Relaxed structures from a DFT study of Zr on Zn's site in MgZnSe2 (P-4m2)

They can include metastable forms and reference structures, such as a clean host or a free molecule. Learned potentials proposed many of the starting structures, and made any amorphous part.

A periodic cell (Mg12Se24Zn11Zr, charge +2), relaxed in r2SCAN+rVV10:
48
Lattice="-4.0806 -8.1612 -5.8158 4.0806 -8.1612 5.8158 -8.1612 4.0806 5.8158" pbc="T T T"
Zr -2.043 -6.121 -2.894
Zn -6.257 -6.123 -2.825
Se -2.06 -12.268 -1.526
Se -2.043 -8.257 -1.503
Se -6.117 -8.17 -1.525
Se -6.1 -4.063 -1.529
Se -2.047 -3.99 -1.5
Mg -8.161 -4.14 -0.06
Mg -4.154 -8.169 0.069
Mg -4.149 -4.081 0.08
Se -0.075 -14.283 1.499
Se -4.081 -10.216 1.528
Se -0.02 -10.229 1.529
Se -8.14 -6.115 1.52
Se -4.065 -6.125 1.54
Se -0.009 -6.126 1.532
Se -8.083 -2.031 1.51
Se -4.061 -2.02 1.528
Se -0.015 -2.021 1.531
Zn -10.193 -6.265 2.808
Zn -6.133 -10.203 2.876
Zn -2.066 -10.179 2.908
Zn -6.104 -6.133 2.908
Zn -2.033 -6.115 2.928
Zn -2.044 -2.059 2.931
Zn -5.98 -2.036 3.02
Se -6.115 -12.228 4.274
Se -6.117 -8.175 4.27
Se -2.03 -8.161 4.287
Se 2.024 -8.137 4.294
Se -6.126 -4.099 4.295
Se -2.048 -4.083 4.293
Se -6.127 0.026 4.299
Mg -8.158 -8.099 5.735
Mg -4.079 -8.086 5.749
Mg -0.012 -8.151 5.819
Mg -4.076 -4.073 5.816
Mg -0.021 -4.071 5.811
Mg -4.078 -0.005 5.819
Mg -8.095 -4.087 5.879
Mg -8.097 -0.001 5.882
Se -4.072 -6.119 7.34
Se -0.016 -6.112 7.328
Se -4.088 -2.038 7.33
Zn -6.121 -5.98 8.628
Zn -2.034 -6.106 8.72
Zn -6.111 -2.041 8.7
Mg -4.074 -4.147 11.557

A periodic cell (Mg12Se24Zn11Zr, atomic moments summing to 1.3 μB), relaxed in r2SCAN+rVV10 with forces of up to 0.19 eV/Å left:
48
Lattice="-4.0806 -8.1612 -5.8158 4.0806 -8.1612 5.8158 -8.1612 4.0806 5.8158" pbc="T T T"
Zn -6.219 -6.133 -2.921
Zr -2.045 -6.128 -2.907
Se -6.106 -4.096 -1.55
Se -2.068 -12.279 -1.547
Se -6.12 -8.154 -1.515
Se -2.042 -8.352 -1.4
Se -2.047 -3.897 -1.409
Mg -8.155 -8.158 0.009
Mg -8.131 -4.103 -0.033
Mg -4.119 -4.045 0.043
Mg 0.024 -4.043 0.038
Mg -4.115 -8.191 0.052
Se -0.196 -14.285 1.405
Se -7.963 -2.032 1.417
Se -0.009 -10.231 1.529
Se -8.144 -6.118 1.529
Se -4.078 -6.115 1.524
Se 0.004 -6.119 1.5
Se 0.028 -2.01 1.541
Se -4.099 -10.232 1.553
Se -4.025 -2.009 1.55
Zn -6.13 -10.207 2.927
Zn -2.046 -10.206 2.904
Zn 2.019 -10.138 2.896
Zn -10.181 -6.188 2.902
Zn -6.109 -6.117 2.915
Zn -2.024 -6.112 2.885
Zn -6.033 -2.025 2.931
Zn -1.993 -2.031 2.924
Se -6.128 -12.242 4.308
Se -6.118 -8.159 4.295
Se -2.02 -8.151 4.252
Se 2.005 -8.129 4.265
Se -6.107 -4.078 4.295
Se -2.032 -4.083 4.278
Se -6.119 0.011 4.309
Mg -0.012 -8.157 5.814
Mg 4.038 -8.188 5.768
Mg -8.192 -8.14 5.765
Mg -4.045 -8.126 5.775
Mg -8.123 -4.113 5.849
Mg -4.063 -4.081 5.814
Mg -0.007 -4.086 5.816
Se -4.102 -6.116 7.34
Se -0.077 -6.123 7.338
Se -4.071 -2.042 7.339
Zn -2.085 -6.117 8.74
Zn -6.12 -2.042 8.695

A periodic cell (Mg12Se24Zn11Zr, charge +1, atomic moments summing to 0.7 μB), relaxed in r2SCAN+rVV10 with forces of up to 0.18 eV/Å left:
48
Lattice="-4.0806 -8.1612 -5.8158 4.0806 -8.1612 5.8158 -8.1612 4.0806 5.8158" pbc="T T T"
Zn -6.245 -6.128 -2.869
Zr -2.045 -6.13 -2.913
Se -2.059 -12.277 -1.542
Se -2.04 -8.316 -1.496
Se -6.111 -8.167 -1.522
Se -6.1 -4.075 -1.537
Se -2.046 -3.925 -1.492
Mg -8.146 -8.166 0.003
Mg -4.114 -8.175 0.046
Mg -8.139 -4.109 -0.042
Mg -4.118 -4.063 0.052
Se -0.153 -14.28 1.477
Se -4.083 -10.217 1.533
Se -0.018 -10.223 1.513
Se -8.132 -6.118 1.514
Se -4.065 -6.12 1.525
Se -0.006 -6.123 1.506
Se -7.989 -2.03 1.492
Se -4.021 -2.015 1.531
Se 0.014 -2.018 1.519
Zn -10.178 -6.236 2.842
Zn -6.126 -10.204 2.896
Zn -2.052 -10.193 2.902
Zn -6.102 -6.126 2.908
Zn -2.026 -6.116 2.905
Zn -2.003 -2.048 2.921
Zn -5.978 -2.031 2.975
Se -6.117 -12.227 4.297
Se -6.109 -8.169 4.285
Se -2.018 -8.158 4.268
Se 2.017 -8.123 4.277
Se -6.106 -4.09 4.295
Se -2.03 -4.084 4.279
Se -6.114 0.019 4.305
Mg -8.171 -8.132 5.751
Mg -4.052 -8.115 5.766
Mg -0.006 -8.147 5.818
Mg -8.122 -4.095 5.843
Mg -4.057 -4.078 5.813
Mg -0.008 -4.079 5.812
Mg -8.126 0.015 5.852
Se -4.085 -6.117 7.338
Se -0.052 -6.113 7.338
Se -4.075 -2.042 7.334
Zn -2.062 -6.107 8.735
Zn -6.137 -6.003 8.663
Zn -6.116 -2.039 8.691
Mg -4.098 -4.109 11.574

A periodic cell (Mg12Se24Zn11Zr, charge -2, atomic moments summing to 1.2 μB), relaxed in r2SCAN+rVV10 with forces of up to 0.21 eV/Å left:
48
Lattice="-4.0806 -8.1612 -5.8158 4.0806 -8.1612 5.8158 -8.1612 4.0806 5.8158" pbc="T T T"
Zn -6.222 -6.157 -2.883
Zn -1.982 -10.162 -2.812
Se -6.074 -4.075 -1.566
Se -1.914 -12.19 -1.459
Se -6.115 -8.164 -1.456
Se -2.032 -8.058 -1.548
Se -2.005 -3.847 -1.296
Mg -8.117 -4.085 -0.075
Mg -3.987 -12.249 0.003
Mg -8.165 -8.141 0.049
Mg -4.028 -8.143 0.021
Mg -0.012 -8.071 -0.004
Mg -4.084 -4.002 0.053
Mg 0.033 -4.047 0.109
Se -0.34 -14.395 1.337
Se -7.805 -2.102 1.409
Se -4.111 -10.208 1.515
Se -0.181 -10.059 1.482
Se -8.162 -6.068 1.505
Se -4.055 -6.077 1.522
Se 0.008 -6.082 1.593
Se -3.986 -1.96 1.572
Se 0.089 -1.983 1.57
Zr -10.223 -1.71 2.588
Zn -6.174 -10.203 2.835
Zn -6.11 -6.084 2.855
Zn -1.945 -2.02 2.918
Zn -2.092 -10.096 2.951
Zn -2.038 -6.15 2.961
Zn -5.966 -2.022 2.986
Zn 2.022 -6.119 3.072
Se -6.142 -8.142 4.124
Se 1.913 -8.232 4.165
Se -6.148 -12.181 4.327
Se -6.083 -4.084 4.319
Se -1.972 -4.055 4.295
Se -6.116 0.04 4.337
Se -2.196 -8.122 4.4
Mg 3.894 -8.255 5.661
Mg -0.011 -8.123 5.756
Mg -4.021 -4.045 5.816
Mg -7.932 -8.149 5.973
Mg -4.369 -8.144 5.992
Se -3.998 -5.994 7.347
Se -4.156 -2.02 7.341
Se -0.062 -6.116 7.359
Zn -6.18 -7.21 7.869
Zn -2.062 -6.065 8.757

A periodic cell (Mg12Se24Zn11Zr, charge -1, atomic moments summing to 0.6 μB), relaxed in r2SCAN+rVV10 with forces of up to 0.16 eV/Å left:
48
Lattice="-4.0806 -8.1612 -5.8158 4.0806 -8.1612 5.8158 -8.1612 4.0806 5.8158" pbc="T T T"
Zn -1.998 -10.185 -2.843
Zn -6.25 -6.15 -2.842
Se -2.035 -8.066 -1.572
Se -1.946 -12.205 -1.475
Se -6.112 -8.164 -1.459
Se -6.078 -4.066 -1.542
Se -1.995 -3.903 -1.328
Mg -8.136 -4.081 -0.073
Mg -4.011 -12.239 0.001
Mg -4.033 -8.135 0.025
Mg -0.011 -8.069 0.005
Mg -8.158 -8.137 0.051
Mg 0.045 -4.053 0.126
Mg -4.081 -4.019 0.062
Se -0.291 -14.355 1.401
Se -4.097 -10.2 1.515
Se -0.156 -10.08 1.484
Se -8.165 -6.059 1.507
Se -4.056 -6.083 1.531
Se -7.844 -2.07 1.462
Se 0.005 -6.09 1.599
Se -3.999 -1.966 1.559
Se 0.063 -1.971 1.563
Zr -10.212 -1.734 2.585
Zn -6.167 -10.203 2.823
Zn -6.113 -6.081 2.854
Zn -1.966 -2.024 2.922
Zn -2.088 -10.113 2.95
Zn -2.039 -6.142 2.962
Zn -5.933 -2.022 3.026
Zn 2.03 -6.139 3.058
Se -6.144 -8.143 4.13
Se 1.938 -8.233 4.189
Se -6.147 -12.178 4.316
Se -6.097 -4.088 4.319
Se -1.991 -4.056 4.298
Se -6.116 0.043 4.342
Se -2.164 -8.133 4.385
Mg 3.92 -8.233 5.669
Mg 0.003 -8.115 5.762
Mg -4.036 -4.045 5.818
Mg -7.983 -8.118 5.904
Mg -4.314 -8.116 5.917
Se -4.017 -6.016 7.346
Se -4.15 -2.02 7.34
Se -0.054 -6.108 7.363
Zn -6.179 -7.189 7.854
Zn -2.062 -6.074 8.754

A periodic cell (Mg24Se48Zn23Zr, charge +2), relaxed in r2SCAN+rVV10:
96
Lattice="0 8.1612 11.6317 8.1612 -12.2419 0 8.1612 12.2419 0" pbc="T T T"
Se 8.095 -10.198 1.488
Se 8.153 -6.121 1.517
Se 4.097 -2.038 1.524
Se 8.167 -2.045 1.523
Se 12.241 -2.043 1.523
Se 4.142 2.048 1.496
Se 8.182 2.039 1.513
Se 12.222 2.04 1.513
Se 4.095 6.124 1.52
Se 8.168 6.123 1.522
Se 12.241 6.124 1.521
Se 8.151 10.204 1.522
Zn 10.204 -5.955 2.811
Zn 10.204 10.034 2.812
Zn 6.103 -6.103 2.895
Zn 6.147 -2.061 2.903
Zn 10.204 -2.017 2.895
Zr 2.035 2.044 2.919
Zn 10.202 2.041 2.93
Zn 6.145 6.141 2.897
Zn 10.205 6.095 2.897
Zn 6.101 10.182 2.899
Zn 6.281 2.041 3.002
Zn 14.126 2.04 2.999
Se 6.122 -4.085 4.285
Se 10.204 -4.051 4.297
Se 6.12 -0.013 4.289
Se 10.203 0.002 4.29
Se 14.284 -0.014 4.288
Se 6.122 4.096 4.29
Se 10.203 4.078 4.292
Se 14.284 4.095 4.288
Se 2.041 4.161 4.325
Se 10.204 8.129 4.297
Se 6.124 8.16 4.284
Se 10.2 12.163 4.32
Mg 8.153 -4.071 5.812
Mg 8.177 0.003 5.825
Mg 12.227 0.003 5.824
Mg 8.178 4.085 5.83
Mg 12.228 4.083 5.828
Mg 8.154 8.145 5.814
Mg 12.252 8.144 5.815
Mg 4.092 8.173 5.811
Mg 4.16 -0.012 5.895
Mg 4.164 4.098 5.898
Mg 16.239 4.097 5.899
Mg 8.079 12.228 5.897
Se 8.161 -2.038 7.336
Se 8.157 2.04 7.339
Se 12.25 2.039 7.34
Se 8.167 6.12 7.342
Se 12.239 6.118 7.342
Se 4.085 10.204 7.337
Se 8.168 10.177 7.35
Se 12.236 10.179 7.347
Se 8.164 -6.095 7.356
Se 4.072 2.043 7.354
Se 4.082 6.148 7.354
Se 8.171 14.283 7.356
Zn 6.127 -2.042 8.709
Zn 10.204 -2.034 8.692
Zn 6.133 2.049 8.727
Zn 10.203 2.062 8.701
Zn 2.044 6.111 8.726
Zn 6.136 6.116 8.719
Zn 10.203 6.116 8.725
Zn 14.269 6.115 8.718
Zn 6.117 10.197 8.713
Zn 10.202 10.193 8.739
Zn 6.11 14.29 8.732
Zn 10.203 14.284 8.754
Se 6.098 -0.004 10.089
Se 10.204 0.001 10.083
Se 2.042 4.087 10.111
Se 6.119 4.083 10.101
Se 10.203 4.075 10.104
Se 14.288 4.083 10.103
Se 2.044 8.175 10.09
Se 6.14 8.163 10.097
Se 10.203 8.155 10.104
Se 14.264 8.165 10.092
Se 6.145 12.237 10.093
Se 10.203 12.238 10.102
Mg 8.151 0.083 11.542
Mg 4.092 12.327 11.546
Mg 8.15 20.324 11.548
Mg 4.087 4.069 11.62
Mg 8.161 4.097 11.612
Mg 12.244 4.098 11.612
Mg 4.093 8.087 11.556
Mg 8.173 8.149 11.628
Mg 12.232 8.15 11.627
Mg 8.172 12.252 11.63
Mg 12.233 12.252 11.629
Mg 8.158 16.31 11.62

A periodic cell (Mg24Se48Zn23Zr, atomic moments summing to 1.3 μB), relaxed in r2SCAN+rVV10:
96
Lattice="0 8.1612 11.6317 8.1612 -12.2419 0 8.1612 12.2419 0" pbc="T T T"
Mg 8.164 -0.004 0
Se 7.971 -10.202 1.412
Se 4.255 2.043 1.431
Se 8.161 -6.12 1.524
Se 4.077 -2.05 1.528
Se 8.158 -2.041 1.524
Se 12.245 -2.04 1.523
Se 8.202 2.042 1.511
Se 12.198 2.04 1.51
Se 4.077 6.124 1.525
Se 8.154 6.112 1.517
Se 12.241 6.111 1.517
Se 8.162 10.191 1.528
Zn 6.118 -6.126 2.901
Zn 10.198 -6.023 2.904
Zn 6.12 -2.043 2.906
Zn 10.202 -2.008 2.896
Zr 2.024 2.038 2.908
Zn 6.204 2.037 2.913
Zn 10.2 2.035 2.917
Zn 14.196 2.037 2.907
Zn 6.119 6.117 2.902
Zn 10.196 6.078 2.888
Zn 10.202 10.099 2.908
Zn 6.121 10.2 2.907
Se 6.12 -4.087 4.284
Se 10.198 -4.013 4.299
Se 6.124 -0.004 4.291
Se 10.202 0.009 4.298
Se 14.278 -0.001 4.287
Se 6.12 4.077 4.287
Se 10.197 4.062 4.289
Se 14.276 4.078 4.285
Se 10.197 8.083 4.291
Se 6.116 8.157 4.284
Se 2.036 4.268 4.38
Se 10.2 12.052 4.385
Mg 8.154 -4.075 5.818
Mg 8.162 -0.006 5.821
Mg 12.24 -0.007 5.82
Mg 4.102 4.126 5.845
Mg 8.161 4.077 5.813
Mg 12.234 4.072 5.809
Mg 16.29 4.122 5.843
Mg 8.155 8.147 5.81
Mg 12.24 8.143 5.81
Mg 4.08 8.169 5.816
Mg 8.13 12.205 5.85
Mg 4.108 -0.036 5.851
Se 4.069 2.05 7.312
Se 8.163 2.038 7.339
Se 12.239 2.037 7.339
Se 8.163 6.109 7.336
Se 12.235 6.104 7.334
Se 8.168 14.289 7.311
Se 8.149 -6.097 7.371
Se 8.162 -2.042 7.352
Se 4.086 6.15 7.37
Se 4.079 10.201 7.352
Se 8.147 10.17 7.359
Se 12.249 10.168 7.357
Zn 6.123 -2.051 8.728
Zn 10.201 -2.043 8.732
Zn 10.201 2.034 8.726
Zn 6.107 2.052 8.695
Zn 2.038 6.127 8.739
Zn 6.133 6.117 8.724
Zn 10.199 6.111 8.718
Zn 14.261 6.112 8.724
Zn 6.115 10.191 8.735
Zn 10.199 10.192 8.723
Zn 6.132 14.293 8.697
Zn 10.199 14.287 8.705
Se 6.092 0.014 10.068
Se 10.2 -0.004 10.116
Se 2.037 4.076 10.103
Se 6.118 4.074 10.099
Se 10.199 4.074 10.107
Se 14.28 4.073 10.102
Se 6.138 8.146 10.1
Se 10.197 8.149 10.101
Se 14.254 8.145 10.093
Se 2.038 8.167 10.125
Se 10.198 12.246 10.085
Se 6.141 12.259 10.073
Mg 8.12 0.033 11.585
Mg 4.079 4.075 11.627
Mg 8.155 4.081 11.628
Mg 12.241 4.08 11.63
Mg 4.107 8.131 11.606
Mg 16.286 8.121 11.596
Mg 12.229 8.156 11.629
Mg 8.163 12.242 11.618
Mg 12.233 12.241 11.617
Mg 4.113 12.273 11.594
Mg 8.156 16.317 11.628

A periodic cell (Mg24Se48Zn23Zr, charge +1, atomic moments summing to 0.7 μB), relaxed in r2SCAN+rVV10:
96
Lattice="0 8.1612 11.6317 8.1612 -12.2419 0 8.1612 12.2419 0" pbc="T T T"
Se 8.009 -10.197 1.488
Se 8.154 -6.115 1.508
Se 4.094 -2.05 1.51
Se 8.159 -2.042 1.517
Se 12.247 -2.041 1.517
Se 4.228 2.049 1.502
Se 8.202 2.04 1.51
Se 12.203 2.041 1.507
Se 4.09 6.129 1.51
Se 8.162 6.115 1.519
Se 12.244 6.116 1.518
Se 8.152 10.192 1.51
Zn 10.204 10.055 2.844
Zn 6.115 -6.116 2.897
Zn 10.202 -5.976 2.851
Zn 6.131 -2.051 2.904
Zn 10.204 -2.01 2.886
Zr 2.031 2.039 2.92
Zn 10.204 2.039 2.928
Zn 6.129 6.127 2.896
Zn 10.203 6.085 2.893
Zn 6.114 10.193 2.903
Zn 6.256 2.042 2.967
Zn 14.151 2.041 2.96
Se 6.121 -4.085 4.285
Se 10.203 -4.022 4.297
Se 6.13 -0.012 4.3
Se 10.205 0.002 4.293
Se 14.277 -0.011 4.298
Se 6.129 4.095 4.302
Se 10.203 4.072 4.296
Se 14.277 4.092 4.299
Se 2.042 4.244 4.321
Se 10.201 8.102 4.295
Se 6.121 8.158 4.284
Se 10.201 12.077 4.318
Mg 8.155 -4.07 5.813
Mg 8.174 -0.003 5.824
Mg 12.234 -0.003 5.824
Mg 8.173 4.081 5.828
Mg 12.232 4.079 5.827
Mg 8.156 8.145 5.812
Mg 12.246 8.143 5.811
Mg 4.087 8.175 5.813
Mg 4.12 -0.021 5.858
Mg 4.121 4.111 5.862
Mg 16.283 4.109 5.862
Mg 8.123 12.219 5.861
Se 8.163 -2.04 7.344
Se 4.07 2.045 7.33
Se 8.166 2.036 7.34
Se 12.239 2.036 7.34
Se 8.167 6.117 7.343
Se 12.238 6.115 7.342
Se 4.082 10.203 7.347
Se 8.162 10.175 7.348
Se 12.242 10.177 7.345
Se 8.173 14.285 7.33
Se 8.164 -6.094 7.358
Se 4.082 6.15 7.357
Zn 6.124 -2.043 8.714
Zn 10.202 -2.041 8.712
Zn 10.203 2.045 8.723
Zn 6.122 2.051 8.704
Zn 2.043 6.118 8.738
Zn 6.132 6.12 8.718
Zn 10.203 6.115 8.725
Zn 14.273 6.117 8.718
Zn 6.119 10.196 8.72
Zn 10.202 10.194 8.728
Zn 6.12 14.29 8.704
Zn 10.202 14.284 8.731
Se 6.097 0.006 10.079
Se 10.204 -0.007 10.104
Se 2.04 4.079 10.107
Se 6.118 4.079 10.092
Se 10.202 4.077 10.105
Se 14.287 4.078 10.092
Se 2.042 8.171 10.112
Se 6.139 8.158 10.098
Se 10.202 8.156 10.101
Se 14.263 8.16 10.092
Se 6.146 12.249 10.082
Se 10.202 12.241 10.093
Mg 8.138 0.043 11.573
Mg 4.087 4.068 11.618
Mg 8.155 4.09 11.613
Mg 12.248 4.089 11.613
Mg 4.101 8.128 11.592
Mg 16.3 8.122 11.584
Mg 8.171 8.155 11.628
Mg 12.233 8.155 11.626
Mg 8.171 12.245 11.623
Mg 12.234 12.247 11.622
Mg 4.105 12.283 11.579
Mg 8.155 16.308 11.62

A periodic cell (Mg24Se48Zn23Zr, charge -1, atomic moments summing to 0.6 μB), relaxed in r2SCAN+rVV10:
96
Lattice="0 8.1612 11.6317 8.1612 -12.2419 0 8.1612 12.2419 0" pbc="T T T"
Mg 8.15 0.023 0.006
Mg 12.207 0.016 0.002
Mg 8.336 -8.153 0.068
Mg 3.865 4.073 0.077
Se 7.856 -10.309 1.414
Se 8.042 -6.023 1.464
Se 4.07 -2.052 1.515
Se 8.16 -1.995 1.535
Se 12.198 -2.004 1.526
Se 4.347 1.954 1.452
Se 8.202 2.065 1.523
Se 12.179 2.064 1.516
Se 8.159 6.117 1.515
Se 12.212 6.121 1.512
Se 4.148 6.199 1.476
Se 8.15 10.181 1.519
Zn 10.163 -7.237 2.022
Zr 2 2.313 2.572
Zn 6.094 -6.096 2.89
Zn 6.122 -2.052 2.894
Zn 10.194 2.059 2.937
Zn 6.111 6.134 2.89
Zn 10.188 6.133 2.891
Zn 6.082 10.183 2.881
Zn 10.196 10.197 2.91
Zn 10.182 -2.076 3.004
Zn 6.262 2.008 2.996
Zn 14.12 2.009 2.99
Se 10.167 -4.139 4.186
Se 2.028 0.044 4.212
Se 6.09 -4.074 4.293
Se 6.123 -0.034 4.328
Se 10.187 0.034 4.311
Se 14.261 -0.035 4.319
Se 6.107 4.087 4.295
Se 10.195 4.109 4.294
Se 14.297 4.09 4.281
Se 6.098 8.166 4.289
Se 10.175 8.161 4.293
Se 2.05 4.188 4.476
Mg 8.213 -4.073 5.721
Mg 3.967 8.158 5.714
Mg 4.038 0.021 5.797
Mg 8.165 -0.009 5.847
Mg 12.216 -0.012 5.84
Mg 8.149 4.109 5.803
Mg 12.25 4.104 5.79
Mg 8.127 8.193 5.813
Mg 12.219 8.191 5.81
Mg 8.181 12.264 5.798
Mg 4.113 4.074 5.899
Mg 8.136 16.327 5.884
Se 8.139 -6.074 7.333
Se 8.118 -2.074 7.315
Se 8.133 2.069 7.314
Se 12.258 2.07 7.306
Se 8.155 6.143 7.323
Se 12.214 6.138 7.311
Se 4.072 6.163 7.338
Se 4.078 10.16 7.307
Se 8.14 10.231 7.34
Se 12.212 10.23 7.333
Se 4.091 2.014 7.384
Se 8.139 14.266 7.372
Zn 10.181 -2.052 8.642
Zn 10.197 2.082 8.647
Zn 6.099 -1.993 8.716
Zn 2.025 6.126 8.697
Zn 6.11 6.135 8.695
Zn 10.188 6.139 8.708
Zn 14.255 6.127 8.682
Zn 6.087 10.25 8.726
Zn 10.178 10.226 8.717
Zn 10.192 14.282 8.736
Zn 6.14 2.014 8.767
Zn 6.093 14.251 8.758
Se 10.183 0.015 9.936
Se 6.196 -0.006 10.146
Se 2.026 4.093 10.1
Se 6.104 4.103 10.083
Se 10.186 4.102 10.077
Se 14.265 4.101 10.076
Se 2.022 8.176 10.099
Se 6.147 8.17 10.067
Se 10.179 8.179 10.093
Se 14.202 8.164 10.051
Se 10.185 12.247 10.126
Se 6.01 12.241 10.152
Mg 16.247 8.056 11.53
Mg 4.075 4.074 11.618
Mg 12.226 4.13 11.614
Mg 8.145 4.152 11.612
Mg 4.105 8.091 11.558
Mg 8.098 12.252 11.611
Mg 12.268 12.255 11.608
Mg 8.133 16.309 11.616

A periodic cell (Mg12Se24Zn11Zr, charge +2), relaxed in HSE06:
48
Lattice="-4.0806 -8.1612 -5.8158 4.0806 -8.1612 5.8158 -8.1612 4.0806 5.8158" pbc="T T T"
Zr -2.041 -6.122 -2.899
Zn -6.262 -6.122 -2.82
Se -2.059 -12.263 -1.522
Se -6.117 -8.169 -1.521
Se -2.044 -8.237 -1.498
Se -6.102 -4.064 -1.523
Se -2.047 -4.009 -1.493
Mg -8.161 -4.142 -0.062
Mg -8.156 -8.167 0.005
Mg -4.157 -8.17 0.072
Mg -4.152 -4.081 0.083
Se -0.06 -14.282 1.492
Se -4.079 -10.217 1.524
Se -0.022 -10.225 1.524
Se -8.142 -6.114 1.516
Se -4.066 -6.126 1.536
Se -0.01 -6.126 1.53
Se -8.097 -2.032 1.502
Se -4.064 -2.021 1.526
Se -0.016 -2.022 1.525
Zn -10.194 -6.264 2.808
Zn -6.132 -10.202 2.875
Zn -2.066 -10.18 2.91
Zn -6.106 -6.131 2.907
Zn -2.034 -6.117 2.931
Zn -2.044 -2.059 2.932
Zn -5.979 -2.034 3.02
Se -6.115 -12.228 4.276
Se -6.117 -8.174 4.274
Se -2.029 -8.164 4.293
Se 2.023 -8.142 4.298
Se -6.124 -4.097 4.297
Se -2.046 -4.084 4.295
Se -6.123 0.026 4.301
Mg -8.158 -8.096 5.734
Mg -4.077 -8.082 5.746
Mg -0.012 -8.151 5.821
Mg -4.072 -4.074 5.815
Mg -0.02 -4.074 5.811
Mg -8.092 -4.085 5.878
Mg -8.093 -0.003 5.882
Se -4.075 -6.119 7.336
Se -0.013 -6.112 7.326
Se -4.088 -2.04 7.328
Zn -6.124 -5.98 8.628
Zn -2.036 -6.106 8.717
Zn -6.112 -2.042 8.703
Mg -4.075 -4.149 11.554

A periodic cell (Mg12Se24Zn11Zr, charge +1, net moment 1 μB), relaxed in HSE06:
48
Lattice="-4.0806 -8.1612 -5.8158 4.0806 -8.1612 5.8158 -8.1612 4.0806 5.8158" pbc="T T T"
Zn -6.237 -6.125 -2.866
Se -2.058 -12.275 -1.536
Se -2.039 -8.296 -1.493
Se -6.109 -8.165 -1.514
Se -6.101 -4.073 -1.524
Se -2.044 -3.945 -1.493
Mg -8.146 -8.165 0.005
Mg -4.113 -8.177 0.048
Mg -8.144 -4.109 -0.036
Mg -4.112 -4.066 0.051
Se -0.136 -14.28 1.478
Se -4.084 -10.219 1.528
Se -0.016 -10.224 1.505
Se -8.13 -6.118 1.512
Se -4.061 -6.121 1.518
Se -0.007 -6.124 1.495
Se -8.013 -2.03 1.49
Se -4.029 -2.017 1.524
Se 0.012 -2.018 1.513
Zn -10.179 -6.226 2.846
Zn -6.127 -10.203 2.897
Zn -2.05 -10.195 2.902
Zn -6.098 -6.124 2.908
Zn -2.024 -6.115 2.906
Zr -10.201 -2.041 2.902
Zn -2.006 -2.045 2.921
Zn -5.993 -2.029 2.97
Se -6.117 -12.227 4.301
Se -6.109 -8.168 4.289
Se -2.023 -8.159 4.276
Se 2.018 -8.128 4.281
Se -6.105 -4.088 4.297
Se -2.032 -4.082 4.285
Se -6.113 0.017 4.311
Mg -8.168 -8.134 5.75
Mg -4.057 -8.116 5.77
Mg -0.008 -8.147 5.817
Mg -8.116 -4.096 5.839
Mg -4.059 -4.078 5.811
Mg -0.009 -4.081 5.812
Mg -8.125 0.014 5.848
Se -4.082 -6.116 7.331
Se -0.047 -6.114 7.335
Se -4.075 -2.043 7.327
Zn -2.062 -6.109 8.735
Zn -6.134 -6.015 8.662
Zn -6.119 -2.041 8.687
Mg -4.096 -4.108 11.574

A periodic cell (Mg12Se24Zn11Zr, net moment 2 μB), relaxed in HSE06:
48
Lattice="-4.0806 -8.1612 -5.8158 4.0806 -8.1612 5.8158 -8.1612 4.0806 5.8158" pbc="T T T"
Zn -6.207 -6.134 -2.923
Zr -2.043 -6.127 -2.906
Se -2.069 -12.277 -1.541
Se -6.117 -8.153 -1.508
Se -6.103 -4.099 -1.54
Se -2.041 -8.323 -1.409
Se -2.043 -3.923 -1.418
Mg -8.155 -8.157 0.007
Mg -8.133 -4.1 -0.029
Mg -4.11 -4.048 0.04
Mg 0.021 -4.041 0.038
Mg -4.108 -8.189 0.051
Se -0.169 -14.285 1.417
Se -7.987 -2.032 1.427
Se -4.101 -10.231 1.548
Se -0.004 -10.236 1.523
Se -8.144 -6.116 1.523
Se -4.076 -6.115 1.518
Se 0 -6.119 1.487
Se -4.028 -2.009 1.54
Se 0.028 -2.006 1.54
Zn -6.136 -10.21 2.928
Zn -2.044 -10.212 2.904
Zn 2.022 -10.149 2.901
Zn -10.18 -6.176 2.908
Zn -6.108 -6.116 2.913
Zn -2.024 -6.109 2.885
Zn -6.04 -2.022 2.926
Zn -2 -2.029 2.924
Se -6.129 -12.245 4.315
Se -6.118 -8.16 4.299
Se -2.023 -8.152 4.256
Se 2.007 -8.13 4.271
Se -6.109 -4.075 4.297
Se -2.035 -4.081 4.286
Se -6.122 0.011 4.315
Mg -0.013 -8.155 5.811
Mg 4.039 -8.183 5.774
Mg -8.191 -8.148 5.767
Mg -4.048 -8.131 5.778
Mg -8.125 -4.115 5.845
Mg -4.067 -4.08 5.813
Mg -0.009 -4.087 5.817
Se -4.102 -6.117 7.333
Se -0.073 -6.123 7.332
Se -4.075 -2.041 7.331
Zn -2.084 -6.118 8.737
Zn -6.126 -2.042 8.693

A periodic cell (Mg12Se24Zn11Zr, charge -1, net moment 1 μB), relaxed in HSE06:
48
Lattice="-4.0806 -8.1612 -5.8158 4.0806 -8.1612 5.8158 -8.1612 4.0806 5.8158" pbc="T T T"
Zn -1.996 -10.172 -2.832
Zn -6.243 -6.145 -2.843
Se -2.037 -8.042 -1.581
Se -1.942 -12.203 -1.469
Se -6.108 -8.162 -1.453
Se -6.078 -4.06 -1.538
Se -1.992 -3.932 -1.327
Mg -8.135 -4.085 -0.069
Mg -4.009 -12.238 -0.001
Mg -4.023 -8.134 0.018
Mg -0.02 -8.066 -0.005
Mg -8.158 -8.138 0.052
Mg 0.048 -4.058 0.125
Mg -4.079 -4.024 0.06
Se -0.27 -14.363 1.405
Se -4.102 -10.198 1.506
Se -0.155 -10.081 1.466
Se -8.166 -6.061 1.506
Se -4.054 -6.086 1.525
Se -7.875 -2.073 1.461
Se -4.002 -1.965 1.549
Se 0.009 -6.095 1.592
Se 0.068 -1.972 1.557
Zr -10.222 -1.731 2.602
Zn -6.166 -10.199 2.829
Zn -2.087 -10.113 2.942
Zn -6.111 -6.078 2.858
Zn -1.966 -2.021 2.921
Zn -2.036 -6.14 2.963
Zn -5.949 -2.022 3.012
Zn 2.03 -6.144 3.059
Se -6.144 -8.14 4.145
Se 1.94 -8.249 4.185
Se -6.147 -12.178 4.326
Se -6.101 -4.082 4.325
Se -1.991 -4.054 4.304
Se -6.115 0.04 4.346
Se -2.163 -8.135 4.39
Mg 3.918 -8.236 5.667
Mg 0.008 -8.112 5.757
Mg -4.038 -4.042 5.816
Mg -7.985 -8.125 5.905
Mg -4.31 -8.123 5.92
Se -4.016 -6.018 7.336
Se -4.149 -2.021 7.337
Se -0.051 -6.106 7.359
Zn -6.182 -7.172 7.874
Zn -2.062 -6.075 8.757
